Simulation summary

K₅RhO₄ in Pmmn; r2SCAN meta-GGA; magnetic moment per atom: 0.00 Bohr magnetons per atom
TiFePt₂ in I4/mmm; r2SCAN meta-GGA; magnetic moment per atom: 0.67 Bohr magnetons per atom
henmilite Ca2Cu[B(OH)4]2(OH)4 in P-1; r2SCAN meta-GGA; magnetic moment per atom: 0.03 Bohr magnetons per atom
Rb₃CuF₇ in P4/mbm; r2SCAN meta-GGA; magnetic moment per atom: 0.01 Bohr magnetons per atom
TaNb₂V in P4/mmm; r2SCAN meta-GGA; magnetic moment per atom: 0.00 Bohr magnetons per atom
V₂MoFe in Fm-3m; r2SCAN meta-GGA; magnetic moment per atom: 0.12 Bohr magnetons per atom
Y₂CrAgC in P4/mmm; r2SCAN meta-GGA; magnetic moment per atom: 0.51 Bohr magnetons per atom
Ba₈InGa₂ in Imm2; r2SCAN meta-GGA; magnetic moment per atom: 0.11 Bohr magnetons per atom
Na₆NpO₆ in R-3; r2SCAN meta-GGA; magnetic moment per atom: 0.08 Bohr magnetons per atom
In₂GaI₈ in C2/m; r2SCAN+rVV10; magnetic moment per atom: 0.00 Bohr magnetons per atom
Sr₂AlUO₆ in Fm-3m; r2SCAN+U; magnetic moment per atom: 0.00 Bohr magnetons per atom
GaTa₂V₂Se₈ in Imm2; r2SCAN meta-GGA; magnetic moment per atom: 0.08 Bohr magnetons per atom
K₄CaMn₃F₁₂ in Im-3m; r2SCAN+U; magnetic moment per atom: 0.00 Bohr magnetons per atom
Co2Ni9Ir in P4/mmm; r2SCAN meta-GGA; magnetic moment per atom: 0.96 Bohr magnetons per atom
Fr₃CoBr₅ in I4/mcm; r2SCAN+U+rVV10; magnetic moment per atom: 0.33 Bohr magnetons per atom
vanadium ditelluride (VTe₂) in C2/m; r2SCAN+rVV10; magnetic moment per atom: 0.47 Bohr magnetons per atom